Simulation summary

The ligand transfer F* + SnCl4 → Cl* + SnFCl3, which hands Cl to a top Hf atom (originally bonded to 5 F and 1 O) on amorphous HfO2 with 6.7 F per nm² (1.19 nm² cell) was studied in r2SCAN+rVV10 (remark: one patch of a glass that a learned potential made; the surface is metastable, as it has a lower form), where its length of the new Cl-Hf bond in the product equals 2.35 Å.